DFT results

According to r2SCAN+rVV10, Pnma CoB(110) on Fd-3m MgAl2O4(110) (remark: this method failed a lab check: work of separation) has a work of separation W_sep of 1.76 J/m2.

At the r2SCAN+rVV10 with HSE06 band edges level, the cubic ZnS(110)/Te(10-10) interface shows a ΔEv (ZnS relative to Te) of -1.62 eV and a ΔEc (ZnS relative to Te) of 1.37 eV.

According to r2SCAN+rVV10, F-43m HoAuSn(110) on P212121 BeO2H2(001) has a work of separation W_sep of 0.93 J/m2, a shortest nearest-neighbour distance across the interface of 2.22 angstrom and an interfacial dipole of 1.22 eV.

According to a dielectric-dependent hybrid + spin-orbit coupling, the interface of PbSnO3 with KSb0.25Ta0.75O3 on NdScO3(001) has a ΔEv (PbSnO3 relative to KSb0.25Ta0.75O3) of 0.779 eV, a calculated bandgap of PbSnO3 of 3.064 eV and a calculated bandgap of KSb0.25Ta0.75O3 of 4.040 eV.

According to r2SCAN+rVV10, KNO3(11-20) covered by Hf3Si2(100) (remark: this method failed a lab check: work of separation) has a work of separation W_sep of 3.73 J/m2.

At the r2SCAN+rVV10 level, a bilayer with ZrNCl on top of BiClTe shows a binding energy between the layers of 11.19 meV Å⁻², an interlayer distance of 3.567 angstrom and an interfacial dipole of -0.065 eV.

According to r2SCAN+rVV10 with HSE06 band edges, the ScAl3N4(010) [wurtzite (11-20)]/CaCd2As2(0001) interface has a ΔEv (ScAl3N4 relative to CaCd2As2) of -2.39 eV and a ΔEc (ScAl3N4 relative to CaCd2As2) of 1.75 eV.

At the r2SCAN+rVV10 with HSE06 band edges level, the Nb2Se9(001)/ZnFe2O4(100) interface shows a ΔEv (Nb2Se9 relative to ZnFe2O4) of 1.65 eV and a ΔEc (Nb2Se9 relative to ZnFe2O4) of 0.25 eV.